[r2SCAN-D4//ωB97X-D3(BJ)] gas-phase YO(OH) fragmenting into Y(OH) and atomic oxygen (remark: not checked against measurements): bond dissociation energy at 0 K = 6.64 eV
[ωB97M-V//ωB97X-D3(BJ)] homolytic cleavage of the W–O bond in gaseous WO (remark: not checked against measurements; includes a large, rough spin-orbit shift; a ground state's spin is unsure): bond dissociation energy at 0 K = 7.31 eV
[r2SCAN-D4//ωB97X-D3(BJ)] gas-phase SiOFBr fragmenting into SiFBr and atomic oxygen (remark: not checked against measurements): bond dissociation energy at 0 K = 5.56 eV
[B2GP-PLYP-D3(BJ)//ωB97X-D3(BJ)] gas-phase dissociation Zn(OtBu) → Zn + OtBu (remark: not checked against measurements): bond dissociation energy at 0 K = 1.36 eV